At the DFT (LDA) level, GaAl2Sb3(010) surface (#9) (film thickness 13.0 Å) shows an electron affinity (EA) of 4.25 eV.
According to HISS, InAlAsSb(11-20) surface (#160) (film thickness 8.6 Å) has an electron affinity (EA) of 3.81 eV.
According to PBEsol+D3(BJ), an isolated sheet of PbCdBr2I2 (#12) (3-layer stack) has an electron affinity (EA) of 3.69 eV.
At the r²SCAN+rVV10 level, the (110) surface of Ti2RuNiSb2 (I-42d) (6.3 Å film) shows an electron affinity (EA) of 4.21 eV.
At the AM05 level, the (10-11) surface of CaMg2P2O8 (P-3) (3.8 Å film) shows an electron affinity (EA) of 2.01 eV.
According to r²SCAN+D3(BJ), a sheet of Ca2CdI6 (P-31m) (4 layers) (remark: doubtful: the cell may not be fully relaxed) has an electron affinity (EA) of 3.80 eV.
According to HISS+SOC, the (100) surface of CdSnZn2Te4 (I-4) (9.8 Å film) has an electron affinity (EA) of 4.31 eV.
At the sX-LDA level, LiMgCl2Br(010) surface (#11) (film thickness 11.3 Å) shows an electron affinity (EA) of 2.62 eV.
At the DFT-r2SCAN level, Al2GeO5(001) surface (#63) (film thickness 4.7 Å) shows an electron affinity (EA) of 2.85 eV.
According to rev-vdW-DF2, an isolated sheet of WSSe (#62) (1-layer slab) has an electron affinity (EA) of 3.78 eV.
At the WC level, the (110) surface of Pb2CdSeTe2 (C2/m) (8.3 Å film) shows an electron affinity (EA) of 3.53 eV.
According to HSE06+D3, a sheet of 4H-AgI (P63mc) (3 layers) has an electron affinity (EA) of 3.57 eV.
According to HISS, a (100)-oriented film of AgZnVO4 (~8 Å thick) has an electron affinity (EA) of 4.19 eV.
According to DFT-PBEsol, MgPb3S4(11-20) surface (#166) (film thickness 6.1 Å) has an electron affinity (EA) of 4.37 eV.
According to DFT-HSE06, Cu2ZrF8(101) surface (#97) (film thickness 9.4 Å) has an electron affinity (EA) of 5.67 eV.
At the DFT-PBEsol level, KRhSe2(11-20) surface (#160) (film thickness 7.7 Å) shows an electron affinity (EA) of 3.36 eV.
At the DFT-HSE06 level, the Al(B) defect in a sheet of boron monoselenide (1 of 32 replaced) shows an electron affinity (EA) of 2.70 eV.
At the TASK level, a sheet of HfSnS4 (Pmc21) (1 layer) shows an electron affinity (EA) of 5.89 eV.
According to PBEsol+D3(BJ), the (11-20) surface of Cd2Hg2STe3 (R3m) (6.7 Å film) has an electron affinity (EA) of 3.89 eV.
At the r²SCAN+rVV10 level, an isolated sheet of WMoS3Se (#12) (3-layer stack) (remark: doubtful) shows an electron affinity (EA) of 4.04 eV.
According to DFT-r2SCAN, the (110) surface of CaZnSn (F-43m) (7.0 Å film) has an electron affinity (EA) of 3.72 eV.
According to LAK, KNaGe2As2(11-20) surface (#156) (film thickness 7.6 Å) has an electron affinity (EA) of 2.52 eV.
According to DFT (LDA), a (11-20)-oriented film of HgZn2S3 (thickness t ≈ 8 Å (ordered-cell indices), Te substitution at the outermost S sites) has an electron affinity (EA) of 3.95 eV.
According to EV93, KNaHg2Br6(11-20) surface (#148) (film thickness 7.1 Å) has an electron affinity (EA) of 3.64 eV.
At the DFT-r2SCAN level, Ga4P3Sb(100) surface (#121) (film thickness 11.2 Å) shows an electron affinity (EA) of 4.56 eV.
According to r²SCAN+rVV10, nickel metasilicate(001) surface (#15) (film thickness 4.9 Å) (remark: doubtful: the cells may differ in a second way, such as a distortion that only some of them made, so their differences needn't come from the stated change) has an electron affinity (EA) of 5.17 eV.
According to TPSS, MgCd2SSe2(100) surface (#71) (film thickness 7.8 Å) has an electron affinity (EA) of 4.56 eV.
At the DFT-r2SCAN level, S substituting for O in a sheet of Ge2O3 (1 in 18) (remark: doubtful) shows an electron affinity (EA) of 2.35 eV.
At the DFT-HSE06 level, the (001) surface of RbInPo (Cmcm) (8.3 Å film) shows an electron affinity (EA) of 2.75 eV.
According to DFT (LDA), manganese metagermanate(001) surface (#15) (film thickness 5.2 Å) (remark: not the ground state) has an electron affinity (EA) of 4.17 eV.
According to DFT-HSE06, an isolated sheet of InAlSe3 (remark: doubtful) has an electron affinity (EA) of 4.85 eV.
At the WC level, cesium bromide(11-20) surface (#194) (film thickness 12.4 Å) shows an electron affinity (EA) of 1.30 eV.